Simulation summary

N12 predicts that the (100) surface of YCuBi2 (space group P4/nmm) (4.5 Å film) (remark: doubtful) has a density of states within about 0.2 eV of the Fermi energy of 0.219 states/eV per atom.
DFT-PBEsol gives the (1 1 0) facet of Ta2NbMo3 (space group No. 123) (6.8 Å thick) (remark: doubtful) a density of states within about 0.2 eV of the Fermi energy of 1.094 states/eV per atom.
DFT-HSE06 gives Ni2ZrGe2 (space group No. 129) a density of states within about 0.2 eV of the Fermi energy of 0.313 states/eV per atom.
SG4 predicts that the (0 0 1) facet of Hf5TaRu6 (space group No. 71) (13.6 Å thick) (remark: doubtful) has a density of states within about 0.2 eV of the Fermi energy of 0.530 states/eV per atom.
DFT-PBEsol predicts that the (100) surface of V2Ni3 (space group Cmcm) (6.3 Å film) has a density of states within about 0.2 eV of the Fermi energy of 1.321 states/eV per atom, a spin polarization near the Fermi level of 0.13 % and a highest spin moment of any atom of 0.797 μB.
DFT-PBEsol gives the (11-20) facet of FeCo5Pd (space group No. 160) (5.1 Å thick) a density of states within about 0.2 eV of the Fermi energy of 1.105 states/eV per atom, a spin polarization near the Fermi level of -69.87 % and a highest spin moment of any atom of 2.904 μB.
DFT-PBEsol gives the (1 1 0) facet of TiMoGe4 (space group No. 22) (6.4 Å thick) (remark: doubtful) a density of states within about 0.2 eV of the Fermi energy of 0.523 states/eV per atom.
DFT-r2SCAN gives the (001) surface of La3Ni2Si3 (space group Cmcm) (7.6 Å film) a density of states within about 0.2 eV of the Fermi energy of 1.239 states/eV per atom.
DFT-r2SCAN predicts that the (1 1 0) facet of Ru2AlSi (space group No. 123) (8.3 Å thick) (remark: doubtful) has a density of states within about 0.2 eV of the Fermi energy of 0.537 states/eV per atom.
DFT (LDA) gives the (1 0 0) facet of BaIr2As2 (space group No. 139) (6.1 Å thick) a density of states within about 0.2 eV of the Fermi energy of 0.544 states/eV per atom.
HSE12 predicts that Ta2Pd (space group No. 69) has a density of states within about 0.2 eV of the Fermi energy of 0.614 states/eV per atom and a mean carrier speed at the Fermi energy of 5.663 10⁵ m/s.
OFR2 predicts that YCu2Si2 (space group I4/mmm) has a density of states within about 0.2 eV of the Fermi energy of 0.235 states/eV per atom.